DFT results

rVV10 run on ZrPt2S2Te4 (#156) finished: calculated band gap = 0.0 eV
LDA run on K2LaBiSe4 (#10) finished: calculated band gap = 1.7 eV